Q: What does HSE06, on the structure from r2SCAN+U give for cobalt aluminate spinel?
A: The high-frequency dielectric constant is 3.30.

Q: What does HSE give for Ba3La4O9 (R3, rhombohedral)?
A: The high-frequency dielectric constant is 3.72, the frequency of the lowest-lying optic mode at the zone centre is 42 cm⁻¹ and the highest phonon frequency at Γ with the non-analytical term correction is 601 cm⁻¹.